Zr3AlO (space group Cmcm), neutral Al interstitial, 30-atom cell, from the pure elements by r2SCAN+SOC -> formation enthalpy 3.51 eV
Co<sub>5</sub>Pd<sub>4</sub>Ni<sub>3</sub> (space group #8), neutral Co monovacancy (V<sub>Co</sub>) (next to 6 Co, 5 Ni and 1 Pd), pure-element reservoirs, 36-atom supercell by MACE-MPA-0 (machine-learned potential) -> formation enthalpy 1.69 eV
(100) FeCo<sub>5</sub>Zn<sub>2</sub> surface (space group #139), 7.9 Å thick by HSE06 -> net magnetization 1.52 μB per atom
Ga<sub>13</sub>C<sub>2</sub> (space group #166) by HSE06 -> computed band gap 0.00 eV
(100) Hf<sub>4</sub>CN surface (space group #109), 3.8 Å thick by PBEsol -> density of states N(E) averaged over approximately E<sub>F</sub> ± 0.2 eV 0.947 states/eV per atom
Au<sub>5</sub>Ag<sub>2</sub>Cu (space group #139) by PBEsol -> K<sub>0</sub> 158 GPa
(101) Ta<sub>2</sub>VMo<sub>3</sub> surface (space group #123), 11.9 Å thick by HSE06 -> computed band gap 0.00 eV
(101) Zr<sub>4</sub>CoGa surface (space group #124), 4.1 Å thick by vdW-DF-C09 (remark: doubtful: it includes the strain energy of another functional's geometry) -> γ<sub>surf</sub> 2.13 J/m^2
(11-20) Cd<sub>2</sub>Zn<sub>3</sub>STe<sub>4</sub> surface (space group #160), 8.6 Å thick by LDA -> electron affinity 3.99 eV
(010) W<sub>3</sub>Mo<sub>2</sub>Ni surface (space group #38), 9.7 Å thick by HISS -> work function Φ 4.15 eV
IrSn (space group #164), Ru atom occupying an Ir lattice site (Ru<sub>Ir</sub>), 1/18 substitution by PBEsol -> density of states N(E) averaged over approximately E<sub>F</sub> ± 0.4 eV 0.469 states/eV per atom
(110) ZrTiPdIn surface (space group #99), 10.6 Å thick by PBEsol -> work function Φ 4.09 eV
TiCo4Au (space group F-43m) by PBEsol -> net magnetization 0.76 μB per atom
SrPtNiGa<sub>2</sub> (space group #129), neutral Ga monovacancy (V<sub>Ga</sub>) (4-fold site), pure-element reservoirs, 30-atom supercell by PET-OMat-S (machine-learned potential) -> formation enthalpy 1.50 eV
(11-20) CeTi<sub>2</sub>O<sub>6</sub> surface (space group #162), 7.6 Å thick by r2SCAN+rVV10 -> computed direct gap E<sub>g</sub>,dir 1.883 eV; vs experiment: bulk CeTi2O6 (C2/m): band gap 2.7 eV
IrNi<sub>5</sub> (space group #38) by r²SCAN -> V/N 11.4 Å³ per atom
(100) Ga<sub>5</sub>Al<sub>7</sub> surface (space group #12), 13.1 Å thick by r²SCAN (remark: doubtful) -> density of states N(E) averaged over approximately E<sub>F</sub> ± 0.2 eV 0.342 states/eV per atom
Ti<sub>2</sub>Co<sub>2</sub>Ni<sub>2</sub>GaAl (space group #115), neutral antisite Co on the Ga sublattice (Co<sub>Ga</sub>), 32-atom supercell by r²SCAN -> density of states N(E) averaged over approximately E<sub>F</sub> ± 0.4 eV 0.391 states/eV per atom, spin polarisation near the Fermi level 29.04 %, total spin magnetic moment of the cell 17.97 Bohr magnetons, largest local spin magnetic moment μ<sub>spin</sub> 2.100 Bohr magnetons
TaWMo2 (space group Immm), (010) surface, 9.0 Å film by PBEsol -> γ<sub>surf</sub> 3.16 J/m^2
WO<sub>3</sub> (space group #129), La atom occupying a W lattice site (La<sub>W</sub>), 1/8 substitution by optB86b-vdW -> computed occupied-unoccupied gap 0.414 eV
MgNbPt<sub>2</sub> (space group #123) by r²SCAN -> formation energy -0.81 eV per atom
CoNi2Cu (space group P4/mmm), (110) surface, 7.0 Å film by r²SCAN -> γ<sub>surf</sub> 2.35 J/m^2
In<sub>2</sub>Al<sub>4</sub>AsSb<sub>5</sub> (space group #1) by r2SCAN0 -> computed width of the largest electronic gap close to E<sub>F</sub> 1.790 eV, computed occupied-unoccupied gap 1.790 eV
CoPdNi<sub>2</sub>Te<sub>6</sub> (space group #146) by vdW-DF2 -> density of states N(E) averaged over approximately E<sub>F</sub> ± 0.4 eV 0.633 states/eV per atom
Ba4Sn2SiGe9 (space group Cm) by PET-MAD-S 1.6 (machine-learned potential) -> transverse elastic wave velocity in the polycrystal 1.968 km/s, θ<sub>D</sub>^el 217.8 K
TiNb<sub>5</sub>Al<sub>2</sub>C<sub>4</sub> (space group #156), Sn atom occupying a Nb lattice site (Sn<sub>Nb</sub>) (site 2 of 5), 1/20 substitution by PBEsol -> substitution energy 3.94 eV
NbMo<sub>2</sub>SSe<sub>5</sub>, neutral antisite Nb on the Mo sublattice (Nb<sub>Mo</sub>) (next to 6 Se) in a sheet, 27-atom supercell by rev-vdW-DF2 (remark: doubtful) -> work function Φ 5.61 eV
(10-11) La<sub>6</sub>Al<sub>7</sub> surface (space group #166), 9.9 Å thick by r²SCAN -> γ<sub>surf</sub> 1.03 J/m^2
Sc<sub>3</sub>SiSe (space group #11) by PBEsol -> K<sub>0</sub> 77 GPa
(110) RuRhZnSn surface (space group #216), 4.4 Å thick by HISS+SOC -> work function Φ 4.73 eV
CoPd2Al3 (space group P4/mmm) by PBEsol -> density of states N(E) averaged over approximately E<sub>F</sub> ± 0.4 eV 0.415 states/eV per atom, spin polarisation near the Fermi level 7.47 %, largest local spin magnetic moment μ<sub>spin</sub> 0.456 Bohr magnetons
MoIr<sub>2</sub>, (001)-oriented slab, thickness ≈ 11 Å, indexed as {0001} in the underlying hexagonal cell, Co substituted for the outermost Ir by vdW-DF2 -> net magnetization 0.30 μB per atom